{"compound": "Sc2MnPt9", "space_group": "I4/mmm", "method": "r2SCAN", "remark": "not the ground state", "magnetic moment [μB/atom]": 0.4}
{"compound": "ordered CrSeCl0.5I0.5", "space_group": "#25", "system": "biaxially strained by +3% in the (001) plane, cell otherwise fixed", "method": "HSE12s", "magnetic moment [μB/atom]": 1.0}